Simulation summary

Compound  System  Theory  Remark  Segregation energy from the same defect in bulk NiAl (negative if bound) [eV]
diffusion of the interstitial C along the coincidence interface of NiAl(110) with Ta-terminated WC-type TaN(0001)  commensurate 13:20 interface supercell, rotated 16.1°, TaN strained 1.5%/-0.6%  RPBE  the same calculation in r2SCAN missed its lab check; an idealized interface  -2.80
diffusion of the substitutional Nb–V_Ni complex along the [11̄0]-axis Σ3 (112) symmetric tilt grain boundary of NiAl (CsCl type)  -  DFT (PBEsol)  not checked against measurements  -0.82